DFT results

Task: estimate the SOGGA result for ZnInGaS3Te in P1 (remark: doubtful: it includes the strain energy of another functional's geometry).
Answer: formation energy -0.5 eV/atom

Task: estimate the r²SCAN result for PdAuSn4 in No. 123.
Answer: volume 24 Å³/atom

Q: What does r²SCAN give for PbZn3Se3Te in No. 25?
A: The formation energy is -0.6 eV/atom.

Q: What does PET-OMAD-S (machine-learned potential) give for NaSr2RbCl6 in R3 (remark: without LO-TO splitting)?
A: The highest zone-center phonon frequency is 232 cm-1.

Q: What does PET-OMat-S (machine-learned potential) give for Cd2AlPN4 in No. 31?
A: The bulk modulus is 154 GPa.

Q: What does HSE06 give for OsGa in No. 221 (at the lattice parameters of FeGa) (remark: without LO-TO splitting)?
A: The highest zone-center phonon frequency is 203 cm-1.

Q: What does SOGGA give for CsSnCl2Br in Cm?
A: The formation energy is -1.4 eV/atom.

Task: estimate the MACE-MPA-0+D3(BJ) (machine-learned potential) result for K2CuIrH6 in No. 164.
Answer: lowest optical phonon at the zone centre (negative if imaginary) -61.93 cm⁻¹

Task: estimate the PBEsol result for Ca2MgF6 in No. 139.
Answer: hole mass (harmonic mean over directions) 2.733 m_e

Q: What does r²SCAN give for clinocervantite (SbO2)?
A: The formation energy is -1.5 eV/atom.
When Sb2O4 (cervantite, Pna21) is measured, the formation enthalpy is -907.5 kJ/mol (298.15 K).

Q: What does PBEsol give for MnRu2Ga in No. 166?
A: The density of states within about 0.4 eV of the Fermi level is 0.462 states/eV per atom and the largest spin moment on one atom is 2.524 μB.

Task: estimate the optB88-vdW result for ordered LiBa0.5Ca0.5Sb in No. 164.
Answer: elastic constant C13 18.40 GPa, elastic constant C33 60.26 GPa, elastic constant C44 30.03 GPa, Poisson's ratio (Hill average) 0.182, longitudinal speed of sound in a polycrystal 4.181 km/s and transverse speed of sound in a polycrystal 2.605 km/s

Q: What does M06-SX give for zinc-blende GaSb in F-43m (+1% biaxial strain in the (001) plane)?
A: The calculated band gap is 0.9 eV.
Experimentally, unstrained GaSb (zinc-blende, F-43m) has a band gap of 0.68 eV (direct).

Q: What does r²SCAN-L give for Sc4Sb3Se in No. 25?
A: The density of states within about 0.2 eV of the Fermi level is 0.423 states/eV per atom.

Q: What does HSE12+SOC give for In5ScN6 in P31m?
A: The mean electron effective mass is 0.19 m_e.

Q: What does r²SCAN give for tetragonal SiS2 in No. 122 (+1.6% biaxial strain in (001), no Poisson relaxation)?
A: The mean distance to the nearest neighbour is 2.141 Å, the shortest distance from S to its first shell of neighbours is 2.141 Å and the longest distance from S to its first shell of neighbours is 2.141 Å.